crystal; symmetry; functional; remark; energy of mixing from NbWS4 and NbWSe4 in the Pm structure [meV/atom]
NbSSe3W; Cm, No. 8; DFT (LDA); doubtful: it includes the strain energy of another functional's geometry; 4.924